Simulation summary

Si(100)-(2×1) with H-Si-Si-H surface dimers (one H per dimer atom), reaction Si-H* + MoO2Br2 → Si-Br* + MoHO2Br, 1.18 nm² supercell | r2SCAN+rVV10 | Si-Br distance at the transition state (a bond that the reaction forms): 2.67 Å | Mo-H distance at the transition state (a bond that the reaction forms): 1.82 Å | Si-H distance at the transition state (a bond that the reaction breaks): 1.73 Å | lower bound on the transition state's imaginary frequency: 54 cm-1